Computed values

1. CaRhAu [Imma]: r²SCAN Ca 3d contribution to N(E_F) in states per eV per Ca atom 0.23, Rh 4d contribution to N(E_F) in states per eV per Rh atom 1.15, Au 5d contribution to N(E_F) in states per eV per Au atom 0.17
2. Ba2Hg3Sn [Cm]: r²SCAN Ba 5d contribution to N(E_F) in states per eV per Ba atom 0.73, Hg 5d contribution to N(E_F) in states per eV per Hg atom 0.010, Sn 5s contribution to N(E_F) in states per eV per Sn atom 0.012, Sn 5p contribution to N(E_F) in states per eV per Sn atom 0.24
3. tetragonal PtMn₂Cr [P4/mmm, no. 123]: r²SCAN Cr 3d contribution to N(E_F) in states per eV per Cr atom 0.17, Mn 3d contribution to N(E_F) in states per eV per Mn atom 0.34, Pt 5d contribution to N(E_F) in states per eV per Pt atom 0.071
4. Zr2Ti3Cu2 [R3m]: r²SCAN Zr 4d contribution to N(E_F) in states per eV per Zr atom 0.74, Ti 3d contribution to N(E_F) in states per eV per Ti atom 0.71, Cu 3d contribution to N(E_F) in states per eV per Cu atom 0.14
5. hexagonal Ga₅NiLu₃ [P-62m, no. 189]: r²SCAN Lu 5d contribution to N(E_F) in states per eV per Lu atom 0.38, Lu 4f contribution to N(E_F) in states per eV per Lu atom 0.002, Ni 3d contribution to N(E_F) in states per eV per Ni atom 0.19, Ga 4s contribution to N(E_F) in states per eV per Ga atom 0.013, Ga 4p contribution to N(E_F) in states per eV per Ga atom 0.12
6. monoclinic La₄Sr₃Te₈ [C2/m, no. 12]: r2SCAN+rVV10 Sr 4d contribution to N(E_F) in states per eV per Sr atom 0.25, La 5d contribution to N(E_F) in states per eV per La atom 0.82, La 4f contribution to N(E_F) in states per eV per La atom 0.12, Te 5s contribution to N(E_F) in states per eV per Te atom 0.001, Te 5p contribution to N(E_F) in states per eV per Te atom 0.042
7. Ca3Pd4Ge2 [C2/m]: r²SCAN Ca 3d contribution to N(E_F) in states per eV per Ca atom 0.21, Pd 4d contribution to N(E_F) in states per eV per Pd atom 0.22, Ge 4s contribution to N(E_F) in states per eV per Ge atom 0.042, Ge 4p contribution to N(E_F) in states per eV per Ge atom 0.59
8. rhombohedral GaNi₂Ca [R-3m, no. 166]: r²SCAN Ca 3d contribution to N(E_F) in states per eV per Ca atom 0.26, Ni 3d contribution to N(E_F) in states per eV per Ni atom 0.65, Ga 4s contribution to N(E_F) in states per eV per Ga atom 0.039, Ga 4p contribution to N(E_F) in states per eV per Ga atom 0.59